Computed values

Q: What does r²SCAN give for the neutral vanadium self-interstitial in VW<sub>4</sub>O<sub>12</sub> (I4/mmm) (supercell size: 34 atoms, reference: pure elements)?
A: The formation energy is -0.69 eV.